First-principles data

Calculations on NaBaAgHfSe4 (space group I-4) with DFT-PBEsol yield a formation enthalpy of -1.16 eV/atom. Calculations on tetragonal Rh2ZrHfAs2 (space group P-4m2, tetragonal) with DFT-HSE06 yield a formation enthalpy of -1.27 eV/atom. Calculations on tetragonal PbCdSb2 (space group I-42d, tetragonal) with DFT-HSE06 yield a formation enthalpy of 0.00 eV/atom. With DFT-r2SCAN, we obtain for Ca2Rh3Cu (space group R-3m) a formation enthalpy of -0.40 eV/atom. Calculations on hexagonal ZrN (zirconium nitride) (space group P-62m, hexagonal) with LAK (remark: doubtful: it includes the strain energy of another functional's geometry) yield a formation enthalpy of -1.55 eV/atom. In the lab, ZrN (Fm-3m) shows a formation enthalpy of -87 kcal/mol (298 K). Calculations on tetragonal InNiZr2 (space group P4/mmm, tetragonal) with PET-OMat-S (machine-learned potential) yield a formation enthalpy of -0.32 eV/atom. Calculations on tetragonal Au3Sc2Y (space group P4/mmm, tetragonal) with DFT (LDA) yield a formation enthalpy of -0.85 eV/atom. With r²SCAN-L, we obtain for orthorhombic Sc3SeS2 (space group Cmcm, orthorhombic) a formation enthalpy of -1.88 eV/atom. Calculations on orthorhombic Ga3BNAs3 (space group Pmm2, orthorhombic) with BLYP (remark: doubtful: it includes the strain energy of another functional's geometry) yield a formation enthalpy of -0.05 eV/atom. Calculations on LaY3Sc4Sb4 (space group I4mm) with DFT (LDA) (remark: doubtful: it includes the strain energy of another functional's geometry) yield a formation enthalpy of -0.94 eV/atom. Calculations on tetragonal MgRb2SiS4 (space group I-42m, tetragonal) with DFT-HSE06 yield a formation enthalpy of -1.26 eV/atom. With LAK, we obtain for tetragonal ZrTa2Mg (space group P4mm, tetragonal) a formation enthalpy of 0.17 eV/atom. Calculations on HfZrCSi (space group Pmn21) with DFT-PBEsol yield a formation enthalpy of -0.53 eV/atom. With MACE-MPA-0 (machine-learned potential), we obtain for tetragonal GaCoMnW (space group I4/mmm, tetragonal) a formation enthalpy of -0.11 eV/atom. With TPSS, we obtain for tetragonal NiRh2ScB (space group P4/mmm, tetragonal) (remark: doubtful: it includes the strain energy of another functional's geometry) a formation enthalpy of -0.69 eV/atom. With DFT-PBEsol, we obtain for tetragonal CdAgAsO4 (space group I-4, tetragonal) a formation enthalpy of -0.91 eV/atom. With DFT (LDA), we obtain for monoclinic InTl2H3F6 (space group C2/m, monoclinic) (remark: doubtful: it includes the strain energy of another functional's geometry) a formation enthalpy of -1.78 eV/atom. With DFT-r2SCAN, we obtain for tetragonal ZnCdGeS4 (space group I-4, tetragonal) a formation enthalpy of -0.70 eV/atom. With N12, we obtain for orthorhombic BiCu2Hg (space group Pmmn, orthorhombic) a formation enthalpy of 0.14 eV/atom. With DFT-HSE06, we obtain for tetragonal NbTiSi (space group I4mm, tetragonal) (remark: doubtful: it includes the strain energy of another functional's geometry) a formation enthalpy of -0.49 eV/atom. Calculations on tetragonal Pt3Mo2Mg (space group P4/mmm, tetragonal) with r²SCAN+SOC yield a formation enthalpy of -0.44 eV/atom. With DFT (LDA), we obtain for trigonal PtAgNaF6 (space group P312, trigonal) a formation enthalpy of -1.77 eV/atom. With r²SCAN+D3(BJ), we obtain for trigonal LaH2I (space group P-3m1, trigonal) a formation enthalpy of -1.22 eV/atom. Calculations on monoclinic Sb8Te3S9 (space group Pm, monoclinic) with r²SCAN+D3(BJ) yield a formation enthalpy of -0.29 eV/atom.